Calculated properties

formula; symmetry; system; functional; result
Mo3PtSe2S2Te4; Cm; -; HSE06; electronic density of states near the Fermi level (within about 0.4 eV) 0.195 states/eV per atom
Zr2Cu2GeSiP2; P-4m2; neutral P-on-Ge antisite, 32-atom cell; r2SCAN+SOC; electronic density of states near the Fermi level (within about 0.4 eV) 0.201 states/eV per atom
Ga4PSb3; R3m; Si at the Sb position (SiSb) (site 2 of 3), site fraction 1/12; PBEsol; electronic density of states near the Fermi level (within about 0.4 eV) 0.142 states/eV per atom
TaCo6Al5; Cmmm; neutral Al-site vacancy (VAl) (site 3 of 3), 36-atom supercell; HSE06; "electronic density of states near the Fermi level (within about 0.4 eV) 0.323 states/eV per atom; spin polarization near the Fermi level 1.95 %; cell spin magnetic moment 13.78 μ_B; maximum local spin moment 1.475 μ_B"